In2PAs (P-4m2) by DFT (PBE) → unit-cell parameter a 4.294 Å, lattice parameter c 6.076 Å
Y₂O₃ (R-3c) by HSE06@PBE → computed band-gap energy 6.10 eV [observed: Y2O3 (cubic, Ia-3): band gap = 5.6 eV]
MgZn₃S₄ (Pm), As substitutional on S (AsS) (site 1 of 4), 1 out of 16 by DFT (PBEsol) → unit-cell parameter a 6.247 Å, unit cell dimension b 3.865 Å, lattice parameter c 6.721 Å, mean dopant-site bond length (CN = 4) 2.470 Å, ΔV/V (per-atom volumes) 1.208 %
Al6As5P (P31m), (10-10) surface, 18.1 Å film by AM05 (remark: doubtful: it includes the strain energy of another functional's geometry) → surface energy σ 0.67 J/m²
trigonal Se (P3221), neutral H interstitial, 27-atom cell by PBE+D3 (remark: doubtful) → cell spin magnetic moment 0.333 μ_B, max. atomic spin moment m_s 0.161 μ_B
InGa₅Te₆ (Cm), 2D slab, number of layers: 1 by PBEsol+D3(BJ) → computed direct band gap 1.412 eV
Sc₂Hf₂CuAg₃ (I4mm) by DFT (PBEsol) → volumetric mass density 9.360 g/cm^3, mean nearest-neighbour distance 2.845 Å, unit-cell parameter a 4.599 Å, lattice parameter c 13.99 Å, Cu–neighbour distance averaged over the 14 closest atoms 3.059 Å, Ag–neighbour distance averaged over the 14 closest atoms 3.087 Å
SiGe (P1), neutral interstitial Li (Liᵢ), 32 atoms per supercell by DFT (PBEsol) → largest displacement of a host atom 0.095 Å